Calculated properties

## tetragonal calcium hafnium nitride CaHfN2 in P4/nmm
DFT (PBEsol) results
remark: without LO-TO splitting
ω_max(Γ): 752 cm⁻¹

## tetragonal Ca-Mg-Pt compound CaMg2Pt2 in I4/mmm
rMS-RPBEl results
E_f: -0.72 eV atom⁻¹

## InGaAl2N4 in Amm2
HSE06 hybrid DFT results
calculated direct gap E_g,dir: 2.908 eV

## monoclinic osmium ruthenium antimonide OsRuSb4 in P2/m
r2SCAN meta-GGA results
remark: doubtful: the gap is so narrow that the bands may be inverted
effective mass of electrons: 0.71 m0